Computed values

Q: What does r2SCAN give for tetragonal Ag9Ga2Sn (#123)?
A: The a-axis length is 4.125 angstrom and the c lattice constant is 12.42 angstrom.

Q: What does r2SCAN give for the (110) surface of Pt3Si (C2/m) (4.5 Å film)?
A: The mean density of states in a window of roughly ±0.2 eV centred on E_F is 0.462 states/eV per atom.

Q: What does optPBE-vdW give for a Sb-on-Ti substitution (3-fold site) in α-Ti3AlC2 (1 in 24) (remark: doubtful: it includes the strain energy of another functional's geometry)?
A: The substitution energy is 4.65 eV.

Q: What does HSE06 give for the (110) surface of InBN2 (I-42d) (7.9 Å film)?
A: The valence band maximum below the vacuum level is 5.53 eV.

Q: What does LDA give for a (110)-oriented slab of MgTaPt2 (about 12 Å thick)?
A: The mean density of states in a window of roughly ±0.2 eV centred on E_F is 0.614 states/eV per atom.

Task: estimate the r²SCAN-L result for cubic Nb4Mn4Ni4AlGa3 (#215).
Answer: calculated bandgap energy 0.00 eV

Q: What does r2SCAN give for a neutral O vacancy (site 6 of 6) in triclinic Lu4Zr3O12 (#2) (38-atom cell, from the pure elements)?
A: The E_form is 6.85 eV.

Q: What does OFR2 give for a Sn-on-Si substitution in A15 Nb3Si (1 in 8)?
A: The mean density of states in a window of roughly ±0.4 eV centred on E_F is 1.052 states/eV per atom.

Task: estimate the PBEsol result for monoclinic ZnCdV2O7 (#5).
Answer: mass per unit volume 4.566 g/cm³, nearest-neighbor distance averaged over all atoms 1.786 angstrom, a-axis length 6.769 angstrom, lattice constant b 8.719 angstrom, c lattice constant 4.953 angstrom and conventional unit-cell parameter β 103.0 degrees

Q: What does OFR2 give for Hg substituting for Zn in LaPt4Zn (Cmmm) (1 in 6)?
A: The mean density of states in a window of roughly ±0.4 eV centred on E_F is 0.426 states/eV per atom.

Task: estimate the r²SCAN+SOC result for a Ge-on-In substitution in rhombohedral Sc2InSe (#166) (1 in 7) (remark: doubtful: it includes the strain energy of another functional's geometry).
Answer: substitution energy -0.73 eV

Q: What does HSE06 give for S substituting for O (site 1 of 9) in TiO (Pm) (1 in 18) (remark: doubtful: it includes the strain energy of another functional's geometry)?
A: The substitution energy is 4.82 eV.

Task: estimate the MS0 result for orthorhombic ordered Zr0.5Ti0.5Si2(100) (#51) (7.2 Å film).
Answer: electron work function 4.32 eV

Task: estimate the HSEsol result for trigonal ZrGe2O6(10-11) (#162) (12.4 Å film).
Answer: calculated minimum direct band gap 5.038 eV

Task: estimate the PBEsol result for Be2Ge2PAs3 (C2).
Answer: compression modulus 79 GPa

Q: What does r2SCAN give for hexagonal Sr3AuIn3Ge2 (#189)?
A: The mean atomic volume is 26.1 Å³ per atom.

Q: What does SevenNet-0 (machine-learned potential) give for monoclinic Sr2Li3AgAl2Se8 (#3) (remark: doubtful)?
A: The transverse acoustic velocity v_T in polycrystalline form is 1.623 km s⁻¹ and the Θ_D (elastic) is 184.9 K.

Q: What does r2SCAN give for GePbC (P-3m1)?
A: The mean atomic volume is 20.4 Å³ per atom.

Q: What does HSE12 give for tetragonal Ta4Ru5Zn(110) (#123) (8.9 Å film) (remark: doubtful)?
A: The mean density of states in a window of roughly ±0.2 eV centred on E_F is 0.341 states/eV per atom.

Task: estimate the PBEsol result for LiCd2GaSe2S2 (Fmm2).
Answer: mass per unit volume 4.541 g/cm³, nearest-neighbor distance averaged over all atoms 2.411 angstrom, a-axis length 8.256 angstrom, lattice constant b 8.296 angstrom, c lattice constant 11.18 angstrom and average distance between S and its 4 nearest neighbours 2.457 angstrom

Task: estimate the PBEsol result for tetragonal Pd5Ag (#123).
Answer: mean atomic volume 14.9 Å³ per atom

Q: What does r2SCAN give for C substituting for B (4-fold site) in KB3H8 (P21/m) (1 in 12)?
A: The net spin magnetisation per cell is 0.999 μ_B and the maximum atom-resolved spin moment is 0.257 μ_B.

Q: What does r2SCAN give for rhombohedral HfZrAsP (#160)?
A: The calculated bandgap energy is 0.00 eV.

Task: estimate the LAK result for MoReS2Te2 (Imm2).
Answer: mean density of states in a window of roughly ±0.4 eV centred on E_F 0.397 states/eV per atom